{"formula": "MnRhP", "sg": "P-62m", "xc": "LDA", "remark": "doubtful: it includes the strain energy of another functional's geometry", "heat of formation [eV/atom]": -0.52}
{"formula": "CsAuBr2", "sg": "P4/nmm", "xc": "r²SCAN", "heat of formation [eV/atom]": -1.08}
{"formula": "Ag2Sb2MnSe6", "sg": "C2", "case": "C2-ordered, unlike-pair fraction 44%", "xc": "MACE-MPA-0 (machine-learned potential)", "heat of formation [eV/atom]": -0.25}
{"formula": "TaNi6Ga", "sg": "P4/mmm", "xc": "r2SCAN-L", "remark": "doubtful: it includes the strain energy of another functional's geometry", "heat of formation [eV/atom]": -0.34}
{"formula": "C4H5NO4S", "sg": "P-1", "xc": "MACE-MPA-0+D3(BJ) (machine-learned potential)", "heat of formation [eV/atom]": -0.67}
{"formula": "Mg4PdRh", "sg": "Cmmm", "xc": "PET-OMat-S (machine-learned potential)", "heat of formation [eV/atom]": -0.46}
{"formula": "Mg2SnHgSe4", "sg": "C2/m", "xc": "WC", "heat of formation [eV/atom]": -0.82}
{"formula": "SnTiF6", "sg": "Fm-3m", "xc": "HSE", "remark": "doubtful: it includes the strain energy of another functional's geometry", "heat of formation [eV/atom]": -3.11}
{"formula": "MnTiCl6", "sg": "R-3", "xc": "GGA-PBEsol", "heat of formation [eV/atom]": -1.36}
{"formula": "Cu2InAlS2TeSe", "sg": "P1", "xc": "GGA-PBEsol", "heat of formation [eV/atom]": -0.50}
{"formula": "Sr2Bi2O2Se3", "sg": "C2/m", "xc": "MACE-MPA-0 (machine-learned potential)", "heat of formation [eV/atom]": -1.60}
{"formula": "Sr2SnTe3", "sg": "P-3m1", "xc": "LDA", "heat of formation [eV/atom]": -1.23}
{"formula": "RuCo5", "sg": "Cmmm", "xc": "MACE-MPA-0 (machine-learned potential)", "heat of formation [eV/atom]": 0.11}
{"formula": "LiMgLa2Co2Si4", "sg": "C222", "xc": "GGA-PBEsol", "heat of formation [eV/atom]": -0.51}
{"formula": "H2Mg2O3", "sg": "P-3m1", "xc": "LDA", "remark": "doubtful: it includes the strain energy of another functional's geometry", "heat of formation [eV/atom]": -2.29}
{"formula": "ZrBi2Sb", "sg": "Cmc2_1", "xc": "BEEF-vdW", "remark": "doubtful: it includes the strain energy of another functional's geometry", "heat of formation [eV/atom]": -0.19}
{"formula": "In4B2N3As3", "sg": "P3m1", "xc": "MACE-MPA-0 (machine-learned potential)", "remark": "doubtful: it relaxed to a cell whose proportions differ from the given one's by over 8%", "heat of formation [eV/atom]": 0.36}
{"formula": "MoSTe", "sg": "R-3m", "xc": "rev-vdW-DF2", "heat of formation [eV/atom]": -0.43}
{"formula": "RbZnP", "sg": "P-6m2", "xc": "r²SCAN", "heat of formation [eV/atom]": -0.55}
{"formula": "RuNi4Al5", "sg": "P4/mmm", "xc": "LDA", "remark": "doubtful: it includes the strain energy of another functional's geometry", "heat of formation [eV/atom]": -0.68}
{"formula": "Pb3MgSe4", "sg": "I4/mmm", "xc": "MACE-MPA-0 (machine-learned potential)", "heat of formation [eV/atom]": -0.68}
{"formula": "Hg2ZnTe3", "sg": "P-3m1", "xc": "BEEF-vdW", "heat of formation [eV/atom]": 0.01}
{"formula": "PbZn5Se4Te2", "sg": "P3m1", "xc": "SG4", "heat of formation [eV/atom]": -0.43}
{"formula": "Mg4SSe3", "sg": "Pmm2", "xc": "HSE", "heat of formation [eV/atom]": -1.45}
{"formula": "ZrW2SeS5", "sg": "Cm", "xc": "OFR2", "remark": "doubtful: it includes the strain energy of another functional's geometry", "heat of formation [eV/atom]": -0.91}
{"formula": "rhombohedral SmOF", "xc": "r²SCAN", "remark": "doubtful: it includes the strain energy of another functional's geometry", "heat of formation [eV/atom]": -3.95}
{"formula": "AgAlTe2", "sg": "Amm2", "xc": "OFR2", "remark": "doubtful: it includes the strain energy of another functional's geometry", "heat of formation [eV/atom]": -0.27}
{"formula": "Co2AlPb2", "sg": "P-3m1", "xc": "r²SCAN", "heat of formation [eV/atom]": 0.23}
{"formula": "HfMnAg", "sg": "I4mm", "xc": "MACE-MPA-0 (machine-learned potential)", "remark": "doubtful: it relaxed to a cell whose proportions differ from the given one's by over 8%", "heat of formation [eV/atom]": 0.07}
{"formula": "Ti2NbGe2", "sg": "P4/mbm", "xc": "rev-vdW-DF2", "remark": "doubtful: it includes the strain energy of another functional's geometry", "heat of formation [eV/atom]": -0.57}
{"formula": "Y2Mn3OsSi4", "sg": "P-4m2", "xc": "PET-OMat-S (machine-learned potential)", "heat of formation [eV/atom]": -0.69}
{"formula": "Ti3Ru3Si2Ge", "sg": "P-6", "xc": "MACE-MPA-0 (machine-learned potential)", "remark": "doubtful: it relaxed to a cell whose proportions differ from the given one's by over 8%", "heat of formation [eV/atom]": -0.81}